## CGaMnZr [No. 187]
DFT-r2SCAN results
remark: doubtful
volume: 14.2 Å³ per atom